Calculated properties

Crystal  System  Method  Remark  E_seg (vs. film center, < 0 favorable) [eV per Sm]
free-standing (1̄11) slab of monoclinic (P21/c) Hf₀.₅Zr₀.₅O₂ with 6 cation layers  Sm-doped on Hf sites, 2 Sm and 1 O vacancy per 44 Å² cell, Hf and Zr alternating by plane, bare, dopants in the outermost cation layer  PBEsol on r2SCAN+rVV10 geometries  the same calculation in r2SCAN+rVV10 missed its lab check  -1.182